Li2NbVSe4 [P-6m2, #187]
functional: DFT (PBEsol)
remark: without LO-TO splitting
highest zone-center phonon frequency: 396 cm⁻¹

NaLiZnTe2 [P3m1, #156]
functional: DFT (PBEsol)
volume: 26 Å³ per atom

Sc2PBi [P63/mmc, #194], Bi-site As (As_Bi), substituted fraction x = 1/8
functional: vdW-DF2
density of states within about 0.4 eV of the Fermi level: 0.430 states/eV per atom

LaPt2SnP [P4/nmm, #129], (110) surface plane, 8.9 Å thick film
functional: HISS
density of states within about 0.2 eV of the Fermi level: 0.489 states/eV per atom

PdNi3 [R-3m, #166], (10-10) surface plane, 3.7 Å thick film
functional: hybrid DFT (HSE06)
density of states within about 0.2 eV of the Fermi level: 0.347 states/eV per atom
spin polarisation near the Fermi level: -27.87 %
largest spin moment on one atom: 1.314 μB

HgZn2S3 [Imm2]
functional: DFT (PBEsol)
formation energy: -0.6 eV per atom

Au6Ag5Ge [C2/m], (010) surface, 13.0 Å film
functional: HSE12s
work function: 4.4 eV

W2MoS4Te2, neutral Te-on-S antisite defect (Te_S) (site 4 of 4) in a sheet, 27-site supercell
functional: DFT (PBEsol)
calculated widest gap near the Fermi level: 1.511 eV
calculated gap between filled and empty levels: 1.511 eV

La3P2 [R-3m, #166], neutral missing La atom (v_La) (3-fold site), 35-site supercell
functional: hybrid DFT (HSE06)
density of states within about 0.4 eV of the Fermi level: 0.658 states/eV per atom

FeAuSb4 [P21/c, #14], Au-site Pd (Pd_Au), substituted fraction x = 1/4
functional: r2SCAN+rVV10
density of states within about 0.4 eV of the Fermi level: 0.501 states/eV per atom

Li2HgBr4 [P-42m, #111]
functional: hybrid DFT (HSE06)
calculated widest gap near the Fermi level: 3.341 eV
calculated gap between filled and empty levels: 3.341 eV

SrCaPdGa [Amm2, #38]
functional: hybrid DFT (HSE06)
density of states within about 0.2 eV of the Fermi level: 0.471 states/eV per atom
mean Fermi velocity: 5.970 10⁵ m/s

Sc4AgAl3 [Pmmm, #47], neutral Sc-on-Al antisite defect (Sc_Al) (site 1 of 2), 32-site supercell
functional: rMS-RPBEl
density of states within about 0.4 eV of the Fermi level: 0.750 states/eV per atom

Ti3Ta2Al2C3 [R-3m, #166], neutral Al-on-Ti antisite defect (Al_Ti) (6-fold site), 40-site supercell
functional: DFT (r2SCAN)
mean outward shift of the defect site's first shell of neighbours: 0.004 Å
largest shift of a host atom: 0.021 Å

GeP [R3m], sheet, 4 layers
functional: PBEsol+D3
remark: doubtful
electron affinity: 4.7 eV

Mg6STe5 [C2/m, #12]
functional: DFT (r2SCAN)
volume: 25 Å³ per atom